Si substituting for Al at the metastable form of the coincidence interface of IrAl(110) with O-terminated α-quartz SiO2(0001), most stable site, solute coverage 1 atom per 1.27 nm², 10:6 coincidence cell, 0° rotation, SiO2 strained 1.4% and -0.6% by r2SCAN meta-GGA (remark: an idealized interface, with no sites tried inside the SiO2; the partner has distorted; the clean interface may be only metastable; the host has moments that may be an artifact) -> solute-to-nearest-Ir distance for the Si solute 2.43 Å, solute-to-nearest-Al distance for the Si solute 2.95 Å, atoms-in-molecules (AIM) charge of the Si solute atom 1.14 e, Voronoi atomic volume of segregated Si 16.2 Å³
Si impurity at the Σ9 (221)[1-10] symmetric tilt grain boundary in face-centered cubic Ir, site of lowest segregation energy, one solute atom per 0.89 nm² by r2SCAN meta-GGA -> solute-to-nearest-Ir distance for the Si solute 2.23 Å, atoms-in-molecules (AIM) charge of the Si solute atom 1.95 e, Voronoi atomic volume of segregated Si 12.0 Å³